Computed values

tetragonal Ba12Sr3In (#123) by DFT (r2SCAN) => Ba 5p orbital occupancy per atom 6.0, normalized first moment of the occupied Ba 5p projected density of states about E_F -14.80 eV, In 5s orbital occupancy per atom 1.7, normalized first moment of the occupied In 5s projected density of states about E_F -4.84 eV, In 5p orbital occupancy per atom 3.6, normalized first moment of the occupied In 5p projected density of states about E_F -0.83 eV
rhombohedral MnTi3V2(PO4)6 (#146) by r²SCAN+U => conduction-band effective mass parallel to the ab plane 29 mₑ, m_e* along c 7.0 mₑ
monoclinic C9H6OS (#7) by r²SCAN+rVV10 => effective mass of electrons at an angle of 2° to the crystallographic c axis 3.9 mₑ, electron effective mass at 2° from the normal to the bc plane 7.9 mₑ, m_e* along b 8.3 mₑ
Sc5Si3 (I4/mcm) by DFT (r2SCAN) => smallest silicon–silicon separation d_min 2.56 Å, minimum Sc–Si interatomic distance 2.75 Å
tetragonal ScPd4Au4 (#139) by DFT (r2SCAN) => resistivity–mean free path product along the worst axis 15.9 ×10⁻¹⁶ Ω m²
monoclinic La3NiGa (#12) by DFT (r2SCAN) => La 5d orbital occupancy per atom 2.3, normalized first moment of the occupied La 5d projected density of states about E_F -1.59 eV, La 4f orbital occupancy per atom 0.2, normalized first moment of the occupied La 4f projected density of states about E_F -1.20 eV, Ni 3d orbital occupancy per atom 8.8, normalized first moment of the occupied Ni 3d projected density of states about E_F -1.85 eV
orthorhombic silver tetrafluoroaurate (#70) by DFT (r2SCAN) => Ag 4d orbital occupancy per atom 9.9, silver 4d band centre (filled states only, valence band top at zero) -0.59 eV, Au 5d orbital occupancy per atom 8.7, gold 5d band centre (filled states only, valence band top at zero) -3.55 eV, F 2p orbital occupancy per atom 5.6, fluorine 2p band centre (filled states only, valence band top at zero) -4.06 eV
rhombohedral neodymium aluminate (#167) by DFT (r2SCAN) => hole effective mass in the ab plane 2.0 mₑ, hole effective mass along the c axis 1.7 mₑ
AgZnIn10S16 (P-4m2) by DFT (r2SCAN) => formation energy from the elements -0.75 eV/atom
tetragonal FeNi9Ge2 (#123) by DFT (r2SCAN) (remark: metallic, and in good metals electrons carry most of the heat) => B/G ratio 2.10, longitudinal wave speed c_L 6.14 km/s, transverse sound velocity 3.31 km/s, mean sound velocity v_m 3.69 km/s, T_D 495 K, minimum lattice thermal conductivity 1.4 W/(m K)
monoclinic C13H14O3S2 (#4) by r²SCAN+rVV10 => effective mass of electrons 12.00 mₑ
tetragonal V3RuIr2 (#123) by DFT (r2SCAN) => average QTAIM atomic volume of V 9.2 Å³, average QTAIM atomic volume of Ru 17.0 Å³, average QTAIM atomic volume of Ir 18.6 Å³
tetragonal In3Bi (#139) by r²SCAN+rVV10 => color coordinate L* 91, color coordinate a* 1, b* value -1, CIELAB chroma 2
trigonal Y2Pd12Si7 (#147) by DFT (r2SCAN) => formation energy from the elements -0.83 eV/atom
CuRuO3F (P-1) by r²SCAN+U => average QTAIM atomic volume of Cu 10.2 Å³, average QTAIM atomic volume of Ru 10.2 Å³, average QTAIM atomic volume of O 12.3 Å³, average QTAIM atomic volume of F 12.7 Å³
IrAuZn2 (P4/mmm) by DFT (r2SCAN) => DOS at E_F with SOC 0.21 per eV per atom
monoclinic Ca2NpHfN4 (#10) by DFT (r2SCAN) => formation energy from the elements -1.65 eV/atom
orthorhombic K6TeBr4 (#63) by r²SCAN+rVV10 => Br 4p orbital occupancy per atom 5.8, bromine 4p band centre (filled states only, valence band top at zero) -3.25 eV
Cs2YbCl4 (I4/mmm) by r²SCAN+rVV10 => main component V_zz of the EFG tensor at Cs -2.26 ×10²¹ V/m², quadrupole asymmetry parameter for cesium 0.00, magnitude of C_Q(Cs) 0.188 MHz, highest pure quadrupole resonance frequency of cesium 0.040 MHz
orthorhombic Mo3CoB3 (#63) by DFT (r2SCAN) => color coordinate L* 81, color coordinate a* 0.00, b* value 7, CIELAB chroma 7
orthorhombic Sc2GaGe (#38) by DFT (r2SCAN) => mean atomic volume 19.4 Å³/atom
Ca2Ir2Pt (Immm) by DFT (r2SCAN) => width of the hyperbolic frequency range 0.79 eV, mean imaginary dielectric constant ε₂ due to interband transitions at wavelengths of 800 to 2500 nm 14
trigonal (NH4)2SnF6 (#164) by r²SCAN+rVV10 => E_above_hull 0.0 meV per atom, E_coh 3.73 eV/atom, density 3.09 g/cm^3, ΔE_f with SOC -1.545 eV/atom
monoclinic Na2CeBiS4 (#10) by DFT (r2SCAN) => local magnetic moment on Ce 1.00 μ_B
triclinic C15H17N3O2S (#2) by r²SCAN+rVV10 => formation energy from the elements -0.09 eV/atom
trigonal SrAgScF6 (#163) by DFT (r2SCAN) => Ag 4d orbital occupancy per atom 10, silver 4d band centre (filled states only, valence band top at zero) -0.59 eV, Sc 3d orbital occupancy per atom 1.0, scandium 3d band centre (filled states only, valence band top at zero) -4.32 eV, F 2p orbital occupancy per atom 5.7, fluorine 2p band centre (filled states only, valence band top at zero) -3.63 eV
Sr2Au3Sn (Imm2) by DFT (r2SCAN) => Au 5d orbital occupancy per atom 9.8, normalized first moment of the occupied Au 5d projected density of states about E_F -4.68 eV, Sn 5s orbital occupancy per atom 1.7, normalized first moment of the occupied Sn 5s projected density of states about E_F -7.41 eV, Sn 5p orbital occupancy per atom 3.4, normalized first moment of the occupied Sn 5p projected density of states about E_F -2.44 eV
monoclinic MgSc2Hf3N6 (#12) by DFT (r2SCAN) => density of states at the Fermi level 0.18 per eV per atom
cubic RhPtZn2 (#225) by DFT (r2SCAN) => interband imaginary permittivity ε″ at 0.5 eV 13, interband imaginary permittivity ε″ at 0.75 eV 15, interband imaginary permittivity ε″ at 1 eV 18, interband imaginary permittivity ε″ at 1.25 eV 21, interband imaginary permittivity ε″ at 1.5 eV 21, interband imaginary permittivity ε″ at 2 eV 20
Sr3BiGaO6 (P21/c) by r²SCAN shifted to the HSE06 gap => refractive index (589 nm, 20° from c) 2.04, index of refraction for b-polarized light (589 nm) 2.05, index of refraction at 24° to the a-axis for a wavelength of 589 nm 2.07
orthorhombic LiCoPaO4 (#74) by r²SCAN+U => minimum Li–O interatomic distance 1.93 Å, minimum Pa–O interatomic distance 2.10 Å, minimum Co–O interatomic distance 2.12 Å
Ba6AgAu3 (P21/m) by DFT (r2SCAN) => density of states at the Fermi level 0.64 per eV per atom